DFT (r2SCAN) run on As24Co7Mn (No. 148) finished: magnetic moment = 0.1 μB per atom